Computed values

compound	space group	system	method	remark	result
Ca2AgAl7	P4mm	Pb dopant on an Ag site (Pb_Ag), 1 in 4	r2SCAN	-	electronic density of states near the Fermi level (within about 0.4 eV) 0.245 states/eV per atom
Ga4Fe4N	I4/mmm	-	PBEsol	doubtful: the cell and its end members may not have kept one structure	alloy formation enthalpy from the I4/mmm parent compounds Fe8N and Ga8N 51.87 meV/atom
Pt3Au	R-3m	neutral B in an interstitial position (B_i), 36-atom cell, Pt-rich	HSE06	doubtful: it includes the strain energy of another functional's geometry	E_f -0.95 eV
Be2SnGeP4	I-4	-	r2SCAN	-	hole eff. mass (directional harmonic avg.) 0.252 m0; Hill shear modulus 61.41 GPa; Young's modulus E in the Hill approximation 148.5 GPa; elastic stiffness c11 145.5 GPa; elastic stiffness c12 55.31 GPa; elastic stiffness c13 54.29 GPa